Calculated properties

According to GGA-PBEsol, a 2D slab of BiSb3Te2Se4 has a mixing energy relative to isostructural BiSb3Te6 and BiSb3Se6 sheets of 15.43 meV atom⁻¹.